Computed values

At the HSE06-D3(BJ)//r²SCAN+rVV10 level, the reaction O-[C4H12NSi]* + Ru(EtCp)(dmpd) → O-Ru(EtCp)* + [C4H12NSi]dmpd (Ru(EtCp)(dmpd) = (2,4-dimethylpentadienyl)(ethylcyclopentadienyl)ruthenium) at a full inhibitor layer of bis(dimethylamino)dimethylsilane (bound by SiMe2(NMe2)2 + H* → SiC4H12N* + C2H7N; 0.7 per nm²) on SiOCH, modeled as methylated amorphous SiO2 with 2.8 Si-CH3 and 1.4 OH per nm² (in-plane cell area 1.45 nm²) (remark: not checked against measurements; one patch of a glass that a learned potential made; the slab may have a lower form) shows a ΔEr for forming the adsorbed products from the non-interacting reactants of 0.92 eV and a ΔE, separated reactants → separated products of 2.85 eV.
At the optB88-vdW//rev-vdW-DF2 level, the reaction CH3N* → CH3* + N* on Al/Sc-terminated Al3Sc(111) (remark: not checked against measurements) shows a reaction energy for separately adsorbed reactants and products of 0.13 eV.
At the RPBE//rev-vdW-DF2 level, the reaction Ta((CH3)3CN)(N(CH3)2)3(NH3)* → Ta((CH3)3CN)(N(CH3)2)3(NH2)* + H* on N-terminated ε-TaN(10-11) (remark: this method puts whole depositions too far uphill) shows a reaction energy for separately adsorbed reactants and products of -1.56 eV.
According to r²SCAN+rVV10, the reaction GeCl2(g) → GeCl2* (addition to dangling bonds; the Ge atom bridges the two sites) at neighbouring atoms of two dimers in one row (bare Ge and bare Ge) on adsorbate-free Si(001)-(2×1) (in-plane supercell area 2.36 nm²) (remark: not checked against measurements; a state with two lone dangling bonds may have a lower, spin-polarized form) has a ΔE_rxn from the separated reactants to the product of -1.68 eV.
At the rev-vdW-DF2 level, the reaction acac* + CH3OH* → Hacac* + CH3O* on Rh(211) (Hacac: acetylacetone (enol), acac: acetylacetonate) (remark: not checked against measurements) shows a reaction energy for separately adsorbed reactants and products of -0.26 eV.
According to RPBE//rev-vdW-DF2, H atom transfer from adsorbed CHNH to the Si-terminated Mo5Si3(110) surface, leaving HCN* (remark: not checked against measurements) has a reaction energy for separately adsorbed reactants and products of 0.20 eV.
According to rev-vdW-DF2 on r²SCAN+rVV10 geometries, the reaction Al-O + HF → Al-F + H-O of one molecule with one Al-O bond in Zr2Al2O7 (amorphous) (at a representative 2 Å Al–O bond, with the attacked Al coordinated by 6 O, and the leaving O by 2 Al and 1 Zr at 98° and 126° to that bond) (remark: the same calculation in r2SCAN+rVV10 missed its lab check on reaction energies; a learned potential made the glass; other bonds change too; the search is unsure in glasses with a metal; the molecule falls apart with no barrier) has a ΔE_rxn (vs. free molecule + empty glass, negative = favourable) of -0.17 eV.
According to r²SCAN+rVV10, the reaction SiH(NMe2)3 → Si(NMe2)3* + H* (SiH(NMe2)3 = tris(dimethylamino)silane) on bare Ru(0001) surface (in-plane cell area 1.01 nm²) (remark: not checked against measurements) has a ΔEr for forming the adsorbed products from the non-interacting reactants of -3.76 eV.
According to r²SCAN+rVV10, the reaction O-H* + Ru(EtCp)(NC4H4) → O-Ru(NC4H4)* + EtCpH (Ru(EtCp)(NC4H4) = (ethylcyclopentadienyl)(pyrrolyl)ruthenium) on a-TiO2 slab with 4.1 surface OH per nm² (in-plane cell area 1.46 nm²) (remark: not checked against measurements; one patch of a glass that a learned potential made; other bonds change too) has a ΔE, separated reactants → separated products of 3.17 eV and a product desorption energy of 3.25 eV.
At the RPBE//rev-vdW-DF2 level, the reaction Nb(CH3)3Cl2* → Nb(CH3)3Cl* + Cl* on Si-terminated NbSi2(10-12) (remark: this method puts whole depositions too far uphill) shows a reaction energy for separately adsorbed reactants and products of -0.93 eV.
At the optB88-vdW//r²SCAN+rVV10 level, the reaction [C2H3O2]* + Hf(NMe2)4 → NMe2* + [C2H3O2]Hf(NMe2)3* (Hf(NMe2)4 = tetrakis(dimethylamido)hafnium) at a full inhibitor layer of acetic acid (bound by AcOH → C2H3O2* + H*; 3.2 per nm²) on bare C54-TiSi2(001) slab (in-plane cell area 1.57 nm²) (remark: not checked against measurements; the slab has a lower form) shows a ΔEr for forming the adsorbed products from the non-interacting reactants of -0.52 eV.
According to r²SCAN+rVV10, the etch step HBr(g) → Br (on 1 Ge) + H (on 1 O) (HBr splitting its H-Br bond, starting over Ge and O) on bare rutile GeO2(110) (1.07 nm² cell) (remark: not checked against measurements; sensitive to the slab's thickness) has a reaction energy ΔEr (product relative to isolated reactants) of -1.94 eV.